{"compound": "unpassivated θ-TaN(0001), Ta-terminated", "system": "ordered monolayer of the carboxylic acid C13H26O2 (R-COOH → RCOO* + ½ H2, R = dodecyl), 5.38 molecules per nm², 2 per cell", "method": "optB88-vdW on rev-vdW-DF2 geometries", "remark": "not checked against measurements; noisy by about 0.05 eV", "work function Φ of the uncoated substrate [eV]": 5.26}
{"compound": "bare WC(0001), ending in W", "system": "ordered monolayer of the carboxylic acid C11H5F17O2 (R-COOH → RCOO* + ½ H2, R = 1H,1H,2H,2H-perfluorodecyl), 2.73 molecules per nm², 1 per cell", "method": "r2SCAN+rVV10 on rev-vdW-DF2 geometries", "remark": "not checked against measurements", "work function Φ of the uncoated substrate [eV]": 5.15}
{"compound": "bare (110)-oriented tantalum surface", "system": "ordered monolayer of the phosphonic acid C7H9O3P (R-PO(OH)2 → RPO3H* + ½ H2, R = benzyl), 5.21 molecules per nm², 2 per cell", "method": "optB88-vdW on rev-vdW-DF2 geometries", "remark": "not checked against measurements; noisy by about 0.05 eV", "work function Φ of the uncoated substrate [eV]": 4.99}
{"compound": "bare (110)-oriented copper surface", "system": "ordered monolayer of the phosphonic acid C18H39O3P (R-PO(OH)2 → RPO3H* + ½ H2, R = octadecyl), 4.46 molecules per nm², 2 per cell", "method": "rev-vdW-DF2", "remark": "not checked against measurements", "work function Φ of the uncoated substrate [eV]": 4.72}
{"compound": "bare (111)-oriented silver surface", "system": "ordered monolayer of the sulfonic acid C18H38O3S (R-SO3H → RSO3* + ½ H2, R = octadecyl), 3.97 molecules per nm², 2 per cell", "method": "optB88-vdW on rev-vdW-DF2 geometries", "remark": "not checked against measurements; noisy by about 0.05 eV", "work function Φ of the uncoated substrate [eV]": 4.80}
{"compound": "bare Ir(111)", "system": "ordered monolayer of the phosphonic acid C11H26NO3P (R-PO(OH)2 → RPO3H* + ½ H2, R = 11-aminoundecyl), 5.24 molecules per nm², 1 per cell", "method": "rev-vdW-DF2", "remark": "not checked against measurements", "work function Φ of the uncoated substrate [eV]": 5.79}
{"compound": "bare (110) surface of NiAl", "system": "ordered monolayer of the phosphonic acid C10H6F17O3P (R-PO(OH)2 → RPO3* + H2, R = 1H,1H,2H,2H-perfluorodecyl), 3.46 molecules per nm², 2 per cell", "method": "optB88-vdW on rev-vdW-DF2 geometries", "remark": "not checked against measurements; noisy by about 0.05 eV", "work function Φ of the uncoated substrate [eV]": 4.90}
{"compound": "bare Al(111)", "system": "ordered monolayer of the sulfonic acid C8H18O3S (R-SO3H → RSO3* + ½ H2, R = octyl), 3.63 molecules per nm², 1 per cell", "method": "r2SCAN+rVV10 on rev-vdW-DF2 geometries", "remark": "not checked against measurements", "work function Φ of the uncoated substrate [eV]": 4.17}